Simulation summary

crystal; space group; system; method; remark; result
B3 zirconium(IV) carbide; -; neutral native Zr interstitial, 32-atom cell; PBEsol; doubtful: the moment doesn't fit the electron count, so bands are partly filled on this k-mesh; computed energy separation between the highest filled and lowest empty states 0.000 eV
rhombohedral graphite (carbon); -; substitutional Si, 1 in 32; rev-vdW-DF2; -; computed energy separation between the highest filled and lowest empty states 0.162 eV
Li2MgPb; P63/mmc; -; r2SCAN+rVV10; -; computed energy separation between the highest filled and lowest empty states 0.000 eV
chalcopyrite CGSe; -; Cl-for-Se substitution, 1 in 20; LDA; -; computed energy separation between the highest filled and lowest empty states 0.000 eV
Sc5Al2N7; No. 12; C-for-N substitution (site 3 of 4), 7.14% C; PBEsol; -; computed energy separation between the highest filled and lowest empty states 0.000 eV
2H-gallium monoarsenide; -; neutral As vacancy defect, 36-atom cell; PBEsol; -; computed energy separation between the highest filled and lowest empty states 0.000 eV
Al6O; No. 166; F-for-O substitution, 1 in 4; PBEsol; -; computed energy separation between the highest filled and lowest empty states 0.000 eV
ordered HfSn0.5Si0.5O4; No. 119; Bi-for-Hf substitution (4-fold site), 1 in 4; B3LYP; -; computed energy separation between the highest filled and lowest empty states 0.000 eV
ordered W0.5Mo0.5Se2; No. 164; neutral Se on the W site, 36-atom cell; PBE+D3(BJ); -; computed energy separation between the highest filled and lowest empty states 0.000 eV
Ga2TeSe; R3m; Cd substituting for Ga (next to 1 Ga and 3 Se), 1 in 14; LDA; -; computed energy separation between the highest filled and lowest empty states 0.000 eV
Sb4Te5Se; P1; neutral Te interstitial, 30-atom cell; PBE; -; computed energy separation between the highest filled and lowest empty states 0.000 eV
ordered SbTe0.5Se0.5; No. 156; P-for-Te substitution (site 2 of 3), 1 in 9; r2SCAN+D3(BJ); doubtful; computed energy separation between the highest filled and lowest empty states 0.000 eV
zinc-blende hafnium(IV) carbide; No. 216; neutral C vacancy defect, 32-atom cell; PBEsol; -; computed energy separation between the highest filled and lowest empty states 0.000 eV
In2GaPAs2; No. 8; -; LDA; -; computed energy separation between the highest filled and lowest empty states 0.000 eV
Ge5SiN8; Pm; Bi substituting for Ge (site 1 of 5), 1 in 10; B3LYP; -; computed energy separation between the highest filled and lowest empty states 0.000 eV
Pb2SnSe3; No. 164; I-for-Se substitution (next to 6 Pb), 1 in 12; PBEsol; -; computed energy separation between the highest filled and lowest empty states 0.000 eV
In5GaAlN7; No. 8; Si-for-N substitution (site 2 of 7), 1 in 21; r2SCAN+D3(BJ)-ATM; -; computed energy separation between the highest filled and lowest empty states 0.000 eV
WSTe; P-6m2; neutral W vacancy (next to 6 S), 36-atom cell; r2SCAN; doubtful: the moment doesn't fit the electron count, so bands are partly filled on this k-mesh; computed energy separation between the highest filled and lowest empty states 0.000 eV
W2MoSi6; C222; neutral W vacancy, 36-atom cell; revPBE; -; computed energy separation between the highest filled and lowest empty states 0.000 eV
Ge3N4; P31c; neutral N vacancy (site 3 of 4), 28-atom cell; r2SCAN+rVV10; -; computed energy separation between the highest filled and lowest empty states 0.000 eV
WSeTe; -; As-for-Se substitution in a sheet, 1 in 12; PBE; doubtful: a missing or small moment may come from starting with too little spin, or none; computed energy separation between the highest filled and lowest empty states 0.000 eV
YScAlN3; No. 156; C-for-N substitution (next to 3 Al and 3 Sc), 1 in 12; B3LYP; doubtful: the moment doesn't fit the electron count, so bands are partly filled on this k-mesh; "computed energy separation between the highest filled and lowest empty states 0.000 eV; total magnetic moment per cell 0.750 Bohr magnetons; max. atomic spin moment ms 0.273 Bohr magnetons"
ordered Ge0.375Si0.625; No. 160; In-for-Ge substitution (site 5 of 6), 1 in 18; PBEsol; -; computed energy separation between the highest filled and lowest empty states 0.000 eV
HfSnSSe3; No. 156; Br-for-Se substitution (site 2 of 3), 16.7% Br; PBE0; -; computed energy separation between the highest filled and lowest empty states 0.000 eV
ordered Ge0.75Si0.25; No. 1; Al-for-Ge substitution (site 1 of 9), 1 in 27; GFN1-xTB (tight binding); -; computed energy separation between the highest filled and lowest empty states 0.000 eV
InGa2PAs2; No. 156; Si-for-Ga substitution (next to 1 As and 3 P), 12.5% Si; HSEsol; -; computed energy separation between the highest filled and lowest empty states 0.000 eV
MgCd2Zn3O6; P3m1; neutral Mg interstitial, 36-atom cell; PBEsol+D3(BJ); -; computed energy separation between the highest filled and lowest empty states 0.000 eV
hafnium(IV) selenide; No. 164; Sb-for-Se substitution, under -1% of biaxial strain in the (0001) plane, 1 in 18; LDA; -; computed energy separation between the highest filled and lowest empty states 0.000 eV
Ge2As2Te5; No. 164; neutral Te on the Ge site, 36-atom cell; LDA; -; computed energy separation between the highest filled and lowest empty states 0.000 eV
CsRbSnBr6; No. 216; -; HSE06@PBE; -; computed energy separation between the highest filled and lowest empty states 2.296 eV
GaAlNP; R3m; Mg substituting for Ga, 7.69% Mg; r2SCAN; -; computed energy separation between the highest filled and lowest empty states 0.000 eV
ordered Al0.25In0.75N; No. 215; Fe-for-Al substitution, 1 in 4; LDA; -; computed energy separation between the highest filled and lowest empty states 0.000 eV